According to r2SCAN+D4, GaGeH3CO3 (P-1, No. 2) has a calculated energy gap of 4.25 eV.
According to r²SCAN, FeCo8 (I4/mmm) has a formation energy E_f of the most favorable swap defect between two different elements of -0.05 eV.
According to the study of doping limits (r2SCAN, against HSE06's band edges), BeSnAsP (Cc) has an n-type pinning energy below the CBM of 0.08 eV, a p-type Fermi-level pinning energy above the valence-band maximum of -0.18 eV and a min(n-type doping limit below CBM, p-type doping limit above VBM) of -0.18 eV.
According to r²SCAN, the FeRuP (11-21) surface (P-62m, No. 189) has a surface formation energy of 1.60 J m⁻².
At the HSE level, Ca3Be2As2S2 (R-3m, No. 166) shows a calculated energy gap of 1.50 eV.
According to r²SCAN, NiSi (nickel monosilicide) (P6/mmm, No. 191) has a density of 5.76 g/cm3, a decomposition energy ΔEd (compound minus competing phases) of 69 meV per atom, a cohesive energy of 5.07 eV atom⁻¹ and a DOS at EF of 0.36 per eV per atom. Measurements on NiSi (B31 (MnP type), Pnma) find a density of 5.86 g/cm³.
According to r²SCAN, the (102) surface of AgCu2SbSe4 (I-42m) has an electron work function of 5.43 eV.
According to r²SCAN, Sn3WO6 (R-3m) has a net magnetization of 0.00 μB per atom.
According to r²SCAN, CuAuBe4 (F-43m, No. 216) has an atomic volume of 9.8 Å3/atom.
At the r²SCAN level, the La3Mg3Ni2Zn (30-31) surface (P-62m, No. 189) (nonmagnetic calculation) shows a surface formation energy of 0.94 J m⁻².
At the r2SCAN+rVV10 level, Cs2Pd4In3Ge2 (P-3m1, No. 164) (nonmagnetic calculation) shows an enthalpy of formation of -0.43 eV atom⁻¹.
At the r²SCAN level, HfSbN (R-3m, No. 166) shows a net magnetization of 0.00 μB per atom.
At the r2SCAN+rVV10 level, LaRh2As (Pnma, No. 62) shows a modulus of rigidity (G) of 41 GPa and a Young modulus of 112 GPa.
At the r²SCAN level, a (11-21) slab of NbAs (niobium arsenide) (P-6m2, No. 187) shows a surface formation energy of 2.09 J m⁻².
At the r²SCAN level, the (111) surface of Rh2MnPb (Fm-3m) shows a surface formation energy of 1.51 J m⁻².
At the r2SCAN+U+rVV10 level, CuGeO3 (copper germanate) (P-62m, No. 189) shows a density of 4.41 g/cm3 and a decomposition energy ΔEd (compound minus competing phases) of 85 meV per atom. In experiments on CuGeO3 (Pmma), the density is 5.1 g/cm³ (300 K).